{"formula": "Ga5PSb4", "sg": "I-4", "xc": "HSE12s", "calculated largest eigenvalue gap in the neighborhood of the Fermi level [eV]": 1.188, "calculated HOMO-LUMO gap [eV]": 1.188}